Calculations on EuSn (space group No. 63) with r2SCAN yield a formation energy of -0.8 eV/atom. With r2SCAN+rVV10, we obtain for MnTc2O8 (space group No. 12) a net magnetic moment of 0.0 μB/atom. Calculations on a random substitutional alloy of AgInxRh1−xO2 (x = 0.733) (space group No. 166) with HSE06 yield a theoretical band gap with spin-orbit coupling of 1.70 eV, a theoretical least direct gap of 2.19 eV and a theoretical gap bowing of 1.59 eV. Calculations on Te vacancy in MgCd4Te5 (space group R3m) (site 3a at 0 0 0.55) with HSE06 yield a transition level above valence band (+2/0) of 1.04 eV, a transition level below conduction band (+2/0) of 0.74 eV, a transition level above valence band (0/-2) of 1.73 eV and a transition level below conduction band (0/-2) of 0.05 eV. Calculations on an YWN3(10-1) slab (space group No. 11) (N-terminated, with Y beneath) with r2SCAN yield a surface energy of 1.2 J/m2. With r2SCAN with HSE06 band edges, we obtain for an O monovacancy in Y4Ti3GeO14 (space group No. 166) (site 18h at 0.13 0.87 0.44, in the growth that favours it most) (remark: further charges may be stable) a formation energy with Fermi level at valence band top (charge +2) of -4.89 eV and a formation energy with Fermi level at valence band top (charge 0) of 2.16 eV. With r2SCAN with HSE06 band edges, we obtain for a S interstitial in monoclinic Cu2SiS3 (in the growth that favours it most) (remark: further charges may be stable) a formation energy with Fermi level at valence band top (charge 0) of 3.10 eV, a formation energy with Fermi level at valence band top (charge -1) of 5.04 eV and a formation energy with Fermi level at valence band top (charge -2) of 6.81 eV. Calculations on the (001) surface of Hf2Co2Ir2GaAl (space group P-4m2) (ending in half a plane of HfGa over CoIr) with r2SCAN yield a surface energy of 2.7 J/m2. Calculations on Sb on the As site in SbAsSe3 (space group No. 62) (in the growth that favours it most) with r2SCAN+rVV10 with HSE06 band edges (remark: further charges may be stable) yield a formation energy with Fermi level in mid gap of 0.11 eV. Calculations on the (10-10) surface of LaMgCu2 (space group P63/mmc) (ending in half a plane of Mg over LaCu2) with r2SCAN yield a work function of 3.3 eV. Calculations on an Y2AlCrO6(010) slab (space group No. 14) (terminated by 2 O, with Y beneath) with r2SCAN+U yield a surface energy of 1.7 J/m2. Calculations on a CuInSiS4(112) slab (space group No. 82) (S-terminated, with CuInSi beneath, from the bulk band edges) with r2SCAN yield an electron affinity of 4.2 eV. With r2SCAN+rVV10 with HSE06 band edges, we obtain for Mg on the Cu site in ordered CuIn0.5Ga0.5TeSe (space group No. 5) (site 2b at 0 0.27 0.5, in the growth that favours it most) a formation energy with Fermi level in mid gap of 0.58 eV. Calculations on a lithium hexahydroxostannate(010) slab (space group No. 14) (H-terminated, with half a plane of Li2O4H2, H, O and Sn beneath) with r2SCAN yield a filled surface states above valence top of 0.11 eV and a tensile surface stress averaged over directions of 0.2 N/m. With r2SCAN+rVV10, we obtain for the (111) surface of La2AlSb4 (space group P-4m2) (ending in half a plane of Al over La) a work function of 3.5 eV. Calculations on the (102) surface of ScMnAsO (space group P4/nmm) (ending in MnO over As) with r2SCAN yield a work function of 3.8 eV.